Simulation summary

The (V$_{\mathrm{Ga}}$ + S$_{\mathrm{O}}$) complex in monoclinic Ga$_2$O$_3$ (with the Ga site 4-coordinated by O (⟨d⟩ = 1.84 Å) and the O site 3-coordinated by Ga (⟨d⟩ = 1.87 Å), net spin moment 0 μ_B at q = +3, 1 μ_B at q = +2) was studied in HSE06 hybrid DFT (remark: it has rearranged away from the named sites; the same atoms are lower as another defect; one charge is never the lowest (negative U); one vibration describes it poorly; such values missed their lab check), where its Huang–Rhys factor in charge state +3, starting from the geometry of charge state +2 equals 90, its 1D effective phonon energy ħΩ, charge +3, +3/+2 CCD equals 16 meV and its 1D effective phonon energy ħΩ, charge +2, +3/+2 CCD equals 21 meV.

The (Hf$_{\mathrm{Si}}$ + F$_{\mathrm{O}}$) complex in alpha-quartz SiO$_2$ (net magnetization 1 μB (q = 0), 0 μB (q = -1), metastable geometry for q = 0) was studied in HISS (remark: one charge is never the lowest (negative U); it has rearranged away from the named sites; one vibration describes it poorly; such values missed their lab check), where its Huang–Rhys factor in charge state 0, starting from the geometry of charge state -1 equals 48, its 1D effective phonon energy ħΩ, charge 0, 0/-1 CCD equals 38 meV, its Huang–Rhys factor in charge state -1, starting from the geometry of charge state 0 equals 150, its 1D effective phonon energy ħΩ, charge -1, 0/-1 CCD equals 20 meV and its luminescence band width at 0 K for capture of a hole by the defect with charge -1 equals 0.54 eV.

Within DD-r²SCAN, Ni$_{\mathrm{Y}}$ in cubic Y$_2$O$_3$ (on Y bonded to 6 O at 2.28 Å on average, magnetization 2 μB per cell at charge -1 and 1 μB per cell at charge -2, not the lowest-energy form at charge -1) (remark: one vibration describes it poorly; such values missed their lab check) is found to have a Huang–Rhys factor in charge state -1, starting from the geometry of charge state -2 of 76, a 1D effective phonon energy ħΩ, charge -1, -1/-2 CCD of 20 meV and a 1D effective phonon energy ħΩ, charge -2, -1/-2 CCD of 20 meV.

Within r2SCAN meta-GGA, C$_{\mathrm{O}}$ in m-ZrO$_2$ (3-coordinate O site, mean O–Zr bond length 2.09 Å, spin-only moments 1 μB (charge +3) and 2 μB (charge +2)) (remark: it has rearranged away from the named sites; one charge is never the lowest (negative U); the spin is unsure; one vibration describes it poorly; such values missed their lab check) is found to have a Huang–Rhys factor in charge state +3, starting from the geometry of charge state +2 of 24, a 1D effective phonon energy ħΩ, charge +3, +3/+2 CCD of 76 meV and a 1D effective phonon energy ħΩ, charge +2, +3/+2 CCD of 32 meV.

Within HISS, Pt on Al's site in alpha-Al2O3 (R-3c) (net spin 1 μB at charge -4 and 0 μB at charge -5) (remark: it has rearranged away from the named sites; one charge is never the lowest (negative U); the same atoms are lower as another defect; an unsure charge correction; one vibration describes it poorly; such values missed their lab check) is found to have a Huang–Rhys factor in charge state -4, starting from the geometry of charge state -5 of 40, a 1D effective phonon energy ħΩ, charge -4, -4/-5 CCD of 43 meV, a Huang–Rhys factor in charge state -5, starting from the geometry of charge state -4 of 47, a 1D effective phonon energy ħΩ, charge -5, -4/-5 CCD of 50 meV and a luminescence band width at 0 K for capture of a hole by the defect with charge -5 of 0.51 eV.

The (V$_{\mathrm{O}}$ + C$_{\mathrm{O}}$) complex in baddeleyite-type HfO$_2$ (on O bonded to 4 Hf at 2.20 Å on average and O bonded to 3 Hf at 2.08 Å on average, magnetization 0 μB per cell at charge +2 and 1 μB per cell at charge +1, not the lowest-energy form at charge +1) was studied in DD-r²SCAN (remark: it has rearranged away from the named sites; one charge is never the lowest (negative U); one vibration describes it poorly; such values missed their lab check), where its Huang–Rhys factor in charge state +2, starting from the geometry of charge state +1 equals 62, its 1D effective phonon energy ħΩ, charge +2, +2/+1 CCD equals 20 meV, its Huang–Rhys factor in charge state +1, starting from the geometry of charge state +2 equals 39 and its 1D effective phonon energy ħΩ, charge +1, +2/+1 CCD equals 25 meV.